{"compound": "dissociative attachment process e + IrO₂Cl₂ → Cl + IrO₂Cl⁻ in the gas phase", "method": "PBE0-D3(BJ)//ωB97X-D3(BJ)", "remark": "not checked against measurements", "thermochemical threshold energy at 0 K [eV]": -1.16}
{"compound": "La-doped 180° (100) domain wall (La on the Hf site) in the polar orthorhombic Pca2_1 phase of Hf₀.₅Zr₀.₅O₂", "system": "tetragonal pattern preserved, polar layers aligned, layered cation ordering alternating along c, charge state -1, defect at (0, 0, 0) in the nonpolar parent cell, one defect per 51 Å² of wall area", "method": "r2SCAN+rVV10", "remark": "not checked against measurements; the fixed cell favours places midway through a step; uncorrected for its images' field, which can attract the wall", "binding energy to the wall (positive if they attract) [eV]": 0.067}